First-principles data

Formula  Space group  System  Functional  Workfunction [eV]
ZrAu2  -  (110)-oriented film, about 10 Å thick, with Cd for the outermost Au  vdW-DF-cx  4.24
tetragonal Ni4Zn3Ge(100) slab  I4/mmm  5.7 Å film  DFT-LDA  4.47
Sc2Co2Zn  -  (100)-oriented film, about 10 Å thick (on the ordered crystal's own axes), with Ni for the outermost Co  vdW-DF-cx  3.15
orthorhombic BaAg5Zn2(010) slab  Immm  11.4 Å film  r²SCAN  3.55